Calculated properties

praseodymium nickel phosphide (PrNiP) in P63/mmc | DFT-r2SCAN | density 6.88 g/cm^3 | decomposition energy ΔEd (compound minus competing phases) -57 meV/atom | DOS(EF) 0.53 per eV per atom